Calculated properties

At the r²SCAN level, trigonal Li2 O4 Pb1 Si1 (#152) shows an elastic shear modulus of 39 GPa and a Young's modulus of 102 GPa.